Simulation summary

Calculations on an N atom (in C8H18N2W; bonded to C and W; one of 2 alike) of the adsorbed product of the step O-H* + O-W(NtBu)2(NMe2)* → (O)2W(NtBu)2* + HNMe2 (earlier: W(NtBu)2(NMe2)2 binds at O-H and loses NMe2 as HNMe2) on a-SiO2 with OH coverage of 4.1 nm⁻² (surface coverage 0.69 nm⁻²) with r²SCAN+rVV10 (remark: one small patch, and a learned potential made the glass; the surface is metastable, as it has a lower form; the product may have lower forms) yield a N–C bond length of 1.45 Å, a N–W bond length of 1.75 Å and a height above the topmost non-hydrogen atom of the adsorbate-free surface of -0.4 Å. With r²SCAN+rVV10, we obtain for an N atom (in C6H18HfN3; bonded to 2 C and Hf, and to Mo of the surface; one of 2 alike) of the adsorbed product of the step Hf(NMe2)4 → Hf(NMe2)3* + NMe2* on uncovered (110) face of molybdenum (surface coverage 0.89 nm⁻²) (remark: the product may have lower forms) a N–C bond length of 1.47 Å, a N–Hf bond length of 2.16 Å, a N–Mo bond length to the surface of 2.28 Å and a height above the topmost non-hydrogen atom of the adsorbate-free surface of 2.4 Å.